DFT (r2SCAN) run on dangling bond on an As atom bonded to two Ga and one Al, close to the interface of As-terminated GaAs(001) with Al2O3, 1.0 Å into the GaAs from interface 2, the lower As-terminated (001) face of GaAs against Al2O3, total charge 0, reaction: As-H + H2O → As-OH + H2 (remark: one path at one site in one model; more than one step, with one saddle converged; only H's modes are counted; not checked against measurements) finished: zero-point energy of the transition state minus that of the reactant state, with hydrogen = 0.014 eV, ZPE correction to the forward barrier (D) = 0.010 eV, zero-point energy correction to the reverse barrier for hydrogen = 0.050 eV, zero-point contribution to the barrier of the back reaction with deuterium = 0.035 eV, zero-point energy of the products minus that of the reactants, with hydrogen = -0.036 eV, ZPE(final state) − ZPE(initial state), D isotope = -0.025 eV
DFT (r2SCAN) run on Si2=N• dangling bond near the Si3N4/polar Al0.25Ga0.75N interfaces, 2.4 Å into the amorphous Si3N4 from interface 2, the N face, (000-1), of Al0.25Ga0.75N against Si3N4, total charge 0, reaction: N-H + H′2 → N-H′ + HH′ (remark: one path at one site in one model; an end point may not be fully relaxed; more than one step, with one saddle converged; the path dips below its end; only H's modes are counted; not checked against measurements) finished: zero-point energy of the transition state minus that of the reactant state, with hydrogen = -0.025 eV, ZPE correction to the forward barrier (D) = -0.018 eV, zero-point energy correction to the reverse barrier for hydrogen = -0.025 eV, zero-point contribution to the barrier of the back reaction with deuterium = -0.018 eV, zero-point energy of the products minus that of the reactants, with hydrogen = 0.000 eV, ZPE(final state) − ZPE(initial state), D isotope = 0.000 eV
DFT (r2SCAN) run on trivalent Si (one dangling bond, neighbors Ge, O and Si) near the interface between SiO2 and (001)-oriented Si0.5Ge0.5 epitaxially strained to Si, 0.7 Å into the Si0.5Ge0.5 from interface 2, total charge 0, reaction: Si-H → bare Si + H on a nearby anion (remark: one path at one site in one model; only H's modes are counted; the same calculation in HSE06 missed its lab check) finished: zero-point energy of the transition state minus that of the reactant state, with hydrogen = -0.079 eV, ZPE correction to the forward barrier (D) = -0.056 eV, zero-point energy correction to the reverse barrier for hydrogen = -0.166 eV, zero-point contribution to the barrier of the back reaction with deuterium = -0.117 eV, zero-point energy of the products minus that of the reactants, with hydrogen = 0.086 eV, ZPE(final state) − ZPE(initial state), D isotope = 0.061 eV
DFT (r2SCAN) run on Ge DB backed by three Ge atoms near the Ge(001)/Al2O3 interface, 0.7 Å into the Ge from interface 1, the upper (001) face of Ge against Al2O3, total charge 0, reaction: Ge-H + H2O → Ge-OH + H2 (remark: one path at one site in one model; an end point may not be fully relaxed; more than one step, with one saddle converged; the path dips below its start; only H's modes are counted; not checked against measurements) finished: zero-point energy of the transition state minus that of the reactant state, with hydrogen = -0.129 eV, ZPE correction to the forward barrier (D) = -0.091 eV, zero-point energy correction to the reverse barrier for hydrogen = 0.000 eV, zero-point contribution to the barrier of the back reaction with deuterium = 0.000 eV, zero-point energy of the products minus that of the reactants, with hydrogen = -0.128 eV, ZPE(final state) − ZPE(initial state), D isotope = -0.091 eV
DFT (r2SCAN) run on an O vacancy near the interface of SiO2 on the polar faces of Al0.25Ga0.75N, 1.1 Å into the amorphous SiO2 from interface 2, the N face, (000-1), of Al0.25Ga0.75N against SiO2, total charge +1, reaction: Si-H-Si → Si-Si + H on a nearby anion (remark: one path at one site in one model; only H's modes are counted; not checked against measurements) finished: zero-point energy of the transition state minus that of the reactant state, with hydrogen = -0.082 eV, ZPE correction to the forward barrier (D) = -0.058 eV, zero-point energy correction to the reverse barrier for hydrogen = -0.155 eV, zero-point contribution to the barrier of the back reaction with deuterium = -0.109 eV, zero-point energy of the products minus that of the reactants, with hydrogen = 0.073 eV, ZPE(final state) − ZPE(initial state), D isotope = 0.051 eV
DFT (r2SCAN) run on Si dangling bond back-bonded to three C atoms near the Al2O3/4H-SiC(0001) interface, 0.8 Å into the 4H-SiC from interface 1, the Si face, (0001), of 4H-SiC against Al2O3, total charge 0, reaction: Si-H → H in one of that atom's back bonds (remark: one path at one site in one model; only H's modes are counted; the same calculation in HSE06 missed its lab check) finished: zero-point energy of the transition state minus that of the reactant state, with hydrogen = -0.058 eV, ZPE correction to the forward barrier (D) = -0.041 eV, zero-point energy correction to the reverse barrier for hydrogen = -0.086 eV, zero-point contribution to the barrier of the back reaction with deuterium = -0.061 eV, zero-point energy of the products minus that of the reactants, with hydrogen = 0.028 eV, ZPE(final state) − ZPE(initial state), D isotope = 0.020 eV
DFT (r2SCAN) run on As DB with three Ga back bonds near the HfO2/(110) GaAs interface, 1.3 Å into the GaAs from interface 1, the upper (110) face of GaAs against HfO2, total charge 0, reaction: As• + H2O → As-OH + H (remark: one path at one site in one model; the released atom ends up bonded, not free; only H's modes are counted, with one too many at the saddle; not checked against measurements) finished: zero-point energy of the transition state minus that of the reactant state, with hydrogen = -0.102 eV, ZPE correction to the forward barrier (D) = -0.072 eV, zero-point energy correction to the reverse barrier for hydrogen = 0.004 eV, zero-point contribution to the barrier of the back reaction with deuterium = 0.003 eV, zero-point energy of the products minus that of the reactants, with hydrogen = -0.106 eV, ZPE(final state) − ZPE(initial state), D isotope = -0.075 eV
DFT (r2SCAN) run on a regular Si-N bond near the interface of Si3N4 on Si(001), 1.8 Å into the amorphous Si3N4 from interface 1, total charge 0, reaction: among the atoms of Si-N + H2, a step that breaks H-H and forms Si-H, Si-H and N-H (remark: one path at one site in one model; a more direct path may be much lower; only H's modes are counted; not checked against measurements) finished: zero-point energy of the transition state minus that of the reactant state, with hydrogen = -0.031 eV, ZPE correction to the forward barrier (D) = -0.022 eV, zero-point energy correction to the reverse barrier for hydrogen = -0.224 eV, zero-point contribution to the barrier of the back reaction with deuterium = -0.158 eV, zero-point energy of the products minus that of the reactants, with hydrogen = 0.193 eV, ZPE(final state) − ZPE(initial state), D isotope = 0.137 eV
rev-vdW-DF2 run on reaction Ru(chd)(CO)3* → Ru(cyclo[CH2CHCHCHCHCH])(CO)3* + H* on Ru(10-15), chd: 1,3-cyclohexadiene (remark: the barrier may be far too high, as the path may not begin at the reactant's lowest pose; it probably has a faster way to split) finished: zero-point energy correction to the forward activation energy = -0.19 eV
DFT (r2SCAN) run on an O vacancy near the interface of amorphous Al2O3 on ZnO(11-20), 5.3 Å into the amorphous Al2O3 from interface 1, total charge +2, reaction: H in the O vacancy + H on a nearby anion → the vacancy + H2 (remark: one path at one site in one model; the reactants have a lower arrangement; only H's modes are counted, with one too many at the saddle; not checked against measurements) finished: zero-point energy of the transition state minus that of the reactant state, with hydrogen = -0.073 eV, ZPE correction to the forward barrier (D) = -0.052 eV, zero-point energy correction to the reverse barrier for hydrogen = 0.024 eV, zero-point contribution to the barrier of the back reaction with deuterium = 0.017 eV, zero-point energy of the products minus that of the reactants, with hydrogen = -0.097 eV, ZPE(final state) − ZPE(initial state), D isotope = -0.068 eV
DFT (r2SCAN) run on near-interface dangling-bond defect on a Si atom bonded to three O atoms, in SiO2 on the polar (0001)/(000-1) surfaces of 4H-SiC, 4.6 Å into the amorphous SiO2 from interface 1, the Si face, (0001), of 4H-SiC against SiO2, total charge 0, reaction: Si-H + H2S → Si-SH + H2 (remark: one path at one site in one model; an end point may not be fully relaxed; the path dips below its end; the products have a lower arrangement; only H's modes are counted; not checked against measurements) finished: zero-point energy of the transition state minus that of the reactant state, with hydrogen = -0.102 eV, ZPE correction to the forward barrier (D) = -0.072 eV, zero-point energy correction to the reverse barrier for hydrogen = 0.020 eV, zero-point contribution to the barrier of the back reaction with deuterium = 0.014 eV, zero-point energy of the products minus that of the reactants, with hydrogen = -0.122 eV, ZPE(final state) − ZPE(initial state), D isotope = -0.086 eV
rev-vdW-DF2 run on the reaction MoH2Cp2* + O* → MoH2(cyclo[CCHCHCHCH])(Cp)* + OH* on Mo(110) precovered with 6.8 O per nm², 1.75 nm² cell finished: zero-point energy correction to the forward activation energy = -0.09 eV